First-principles data

Formula  Symmetry  Case  Method  Remark  Planar fault energy [mJ/m²]
cubic Cu$_3$Pd  Pm-3m  antiphase boundary with (001) as its boundary plane, displacement vector 1/2[110]  PBEsol on r2SCAN geometries  the same calculation in r2SCAN missed its lab check  -39.2